DFT results

Task: estimate the r2SCAN meta-GGA result for Nb3Ta2C4 in C2/m.
Answer: bulk modulus 262 GPa

Q: What does r²SCAN+rVV10 give for In2Se5 in P21/m?
A: The bulk modulus is 18 GPa.

Q: What does DFT (PBEsol) give for GaFe4Sb in P-62m?
A: The bulk modulus is 69 GPa.

Task: estimate the r2SCAN meta-GGA result for ordered Ga0.5Al0.5N in Pna21.
Answer: bulk modulus 204 GPa

Q: What does r2SCAN meta-GGA give for Ti3W10C13 in P63/mmc?
A: The bulk modulus is 370 GPa.

Task: estimate the r²SCAN+U result for potassium nickel(IV) periodate (KNiIO6) in P312.
Answer: bulk modulus 63 GPa

Task: estimate the r2SCAN meta-GGA result for SrCa3LaYHf8Cu3Te6 in I4/mmm.
Answer: bulk modulus 64 GPa

Task: estimate the r²SCAN+rVV10 result for AgZnInSe3 in Cm.
Answer: bulk modulus 58 GPa

Task: estimate the r2SCAN meta-GGA result for KSc5O2 in P-6m2.
Answer: bulk modulus 71 GPa

Q: What does r2SCAN meta-GGA give for Mo5Os4Ir15 in P-6m2?
A: The bulk modulus is 374 GPa.

Task: estimate the r²SCAN+rVV10 result for BiAl3Ti4 in P4/nmm.
Answer: bulk modulus 68 GPa

Task: estimate the r2SCAN meta-GGA result for SnCo2Dy2 in Immm.
Answer: bulk modulus 86 GPa